DFT results

tetragonal SnO(001)/tetragonal Ca2ZnN2(001) | r2SCAN+rVV10 | work of separation: 0.378 J/m² | shortest distance across: 3.54 Å | interface dipole: 1.57 eV
Ta-terminated Ta2N(10−11) (ε-Fe2N structure) covered by Ag(001) | r2SCAN+rVV10 | work of separation: 3.05 J/m² | work of adhesion (at most twice the metal's surface energy): 2.59 J/m² | contact angle: 0 degrees | spacing: 1.51 Å
Nb(110) on NaCl(001) (rock salt structure) | r2SCAN+rVV10 (remark: this method failed a lab check: a work of adhesion's change between two substrates) | work of separation: 0.400 J/m² | work of adhesion (at most twice the metal's surface energy): 0.405 J/m² | contact angle: 147 degrees
tetragonal HfO2(101)/orthorhombic Zn2SnO4(101) [spinel (111)], fit 2 | r2SCAN+rVV10 | work of separation: 1.01 J/m² | shortest distance across: 2.04 Å | interface dipole: -0.532 eV
P63/mmc BaNiO3(11-20) on P63mc AlN(10-10), fit 2 | r2SCAN+rVV10 | work of separation: 1.73 J/m² | shortest distance across: 1.50 Å | interface dipole: -0.181 eV
cubic Mo(110)/tetragonal Ag2ZnSnS4(103) | r2SCAN+rVV10 (remark: this method failed a lab check: work of separation) | work of separation: 2.89 J/m²
tetragonal SrMoO4(001)/tetragonal Cu2ZnSnS4(001), fit 2 | r2SCAN+rVV10 | work of separation: 0.737 J/m² | shortest distance across: 2.06 Å | interface dipole: -0.865 eV
P6/mmm YSi2(10-11) on P-3m1 Ta2C(0001) | r2SCAN+rVV10 | work of separation: 3.87 J/m² | shortest distance across: 2.55 Å | contact potential: -0.951 eV
Pm-3m YPt3(111) on P4/mbm KAlF4(102) | r2SCAN+rVV10 (remark: this method failed a lab check: work of separation) | work of separation: 0.531 J/m²
cubic Al(111)/cubic Nb(100), fit 3 | r2SCAN+rVV10 | work of separation: 3.55 J/m² | shortest distance across: 2.64 Å | contact potential: 0.436 eV
cubic PbTe(111)/cubic GaAs(111)B, fit 2 | r2SCAN+rVV10 | work of separation: 0.916 J/m² | shortest distance across: 2.70 Å | interface dipole: -1.37 eV
cubic GaSb(110)/cubic ScPtSb(110) | r2SCAN+rVV10 | work of separation: 1.82 J/m² | shortest distance across: 2.72 Å | interface dipole: 0.0447 eV